Simulation summary

Within r2SCAN+SOC, ordered MoSe1.5S0.5 (P3m1) is found to have a valence spin splitting of 0.00 meV and a conduction spin splitting of 13 meV.
Within r2SCAN+SOC, Na3RhH4 (Cmcm) is found to have a valence spin splitting of 0.00 meV, a valence spin splitting coefficient α of 0.00 eV Å, a conduction spin splitting of 0.00 meV and a conduction spin splitting coefficient α of 0.00 eV Å.
LiBeAs (P4/nmm) was studied in r2SCAN+SOC, where its valence spin splitting equals 0.00 meV, its valence spin splitting coefficient α equals 0.00 eV Å, its conduction spin splitting equals 0.00 meV and its conduction spin splitting coefficient α equals 0.00 eV Å.
Within r2SCAN+SOC, (H3O)4(SO4)2·9H2O (Cm) is found to have a valence spin splitting of 0.00 meV and a conduction spin splitting of 0.00 meV.
Within r2SCAN+SOC, Ra2ZnF6 (I4/mmm) is found to have a valence spin splitting of 0.00 meV, a valence spin splitting coefficient α of 0.00 eV Å, a conduction spin splitting of 0.00 meV and a conduction spin splitting coefficient α of 0.00 eV Å.
Within r2SCAN+SOC, PbCePa2O8 (I-4m2) is found to have a valence spin splitting of 12 meV and a conduction spin splitting of 0.00 meV.
Within r2SCAN+SOC, SrCeBr6 (C2/m) is found to have a valence spin splitting of 0.00 meV, a valence spin splitting coefficient α of 0.00 eV Å, a conduction spin splitting of 0.00 meV and a conduction spin splitting coefficient α of 0.00 eV Å.
BiB3S6 (P1) was studied in r2SCAN+SOC, where its valence spin splitting equals 13 meV and its conduction spin splitting equals 430 meV.